## ordered RbCl0.5Br0.5 (P4/mmm)
DFT (PBE) results
highest Gamma-point phonon wavenumber of the calculated cell: 95.37 cm^-1

## MoWSi4 (P4/nmm), (100) surface, 6.4 Å film
DFT (PBE) results
mean distance to the closest neighbouring atom: 2.548 angstrom
height difference between the highest and lowest nuclei in the film: 4.779 angstrom
shortest nearest-neighbor distance: 2.527 angstrom

## TiTaSi4 (F222)
PET-MAD-S 1.6 (machine-learned potential) results
formation energy per atom: -0.5 eV/atom

## (100)-oriented NaLiAsPN4 surface (I-4), 4.9 Å slab
DFT (PBEsol) results
ionization energy: 4.4 eV

## HfZrO4 (Pc), (010) surface, 15.7 Å film
HSE06@PBE results
calculated Eg: 5.7 eV

## 2H-CuInO2 (P63/mmc), (11-20) surface, 5.0 Å film
DFT-LDA results
calculated Eg^dir: 0.277 eV

## (100)-oriented SrPd2As2 surface (P4/nmm), 4.4 Å slab
DFT (PBEsol) results
E_surf: 0.8 J/m²

## InGa5Al2P6Sb2 (Fmm2)
SCAN results
harmonic mean of the directional hole effective masses: 0.199 m_0

## (111)-oriented Cu3Au-type PdCu3 surface, 8.6 Å slab
DFT (PBE) results
mean distance to the closest neighbouring atom: 2.597 angstrom
height difference between the highest and lowest nuclei in the film: 6.457 angstrom
shortest nearest-neighbor distance: 2.581 angstrom

## L21 TiNi2In
DFT-LDA results
N(E) within ~0.4 eV of EF: 0.806 states/eV per atom

## GaAl2As3 (Imm2), neutral Al_i, 30-site supercell
DFT (PBEsol) results
maximum host-atom displacement: 0.330 angstrom

## fluorite-type CoSi2 (Fm-3m), (111) surface, 15.5 Å film
DFT (PBE) results
E_surf: 1.4 J/m²

## (11-20)-oriented WC-type niobium nitride surface (P-6m2), 5.9 Å slab
DFT (PBE) results
N(E) within ~0.2 eV of EF: 0.617 states/eV per atom

## chalcopyrite CdGeAs2 (I-42d), (110) surface, 4.2 Å film
DFT-LDA results
CBM depth below vacuum: 4.4 eV

## BiSbTe3 (P2/m), 2D form, 2L
PBE0@PBE results
calculated Eg^dir: 1.206 eV

## AlSb (F-43m)
DFT (PBEsol) results
volumetric mass density: 4.208 g/cm³
mean distance to the closest neighbouring atom: 2.671 angstrom
average bond length from Al to its 4 closest atoms: 2.671 angstrom
observed: density = 4.26 g/cm³ (300 K)